Cu(BF$_4$)$_2$ [C2/m, #12]
functional: r2SCAN+rVV10
C11: 28.5 GPa
C12: 11.7 GPa
C13: 18.0 GPa
C22: 18.1 GPa
C23: 19.2 GPa
C33: 52.4 GPa

K3BiS3 [P213]
functional: r2SCAN+rVV10
C11: 37.5 GPa
C12: 9.9 GPa
C44: 9.9 GPa

Nd$_5$Sb$_3$ [P6$_3$/mcm, #193]
functional: r2SCAN+rVV10
C11: 122 GPa
C12: 53.2 GPa
C13: 34.7 GPa
C33: 109 GPa
C44: 35.5 GPa

Sc$_5$Ge$_2$Bi$_2$ [Cmce, #64]
functional: r²SCAN
C44: 34.4 GPa
C55: 51.3 GPa
C66: 33.7 GPa

TiAl2Si [I4/mmm]
functional: r²SCAN
C11: 231 GPa
C12: 113 GPa
C13: 49.9 GPa
C33: 244 GPa
C44: 89.1 GPa
C66: 140 GPa

ZnGaAlTe4 [I-4]
functional: r2SCAN+rVV10
C11: 55.2 GPa
C12: 25.4 GPa
C13: 28.9 GPa
C33: 58.5 GPa
C44: 31.4 GPa
C66: 29.8 GPa

C10H15N5O4 [P21]
functional: r2SCAN+rVV10
C11: 25.5 GPa
C12: 14.3 GPa
C13: 20.1 GPa
C22: 35.4 GPa
C23: 15.1 GPa
C33: 31.6 GPa

MoAlSi [P3$_2$12, #153]
functional: r²SCAN
C11: 374 GPa
C12: 80.5 GPa
C13: 90.7 GPa
C33: 447 GPa
C44: 107 GPa
C15: -4.7 GPa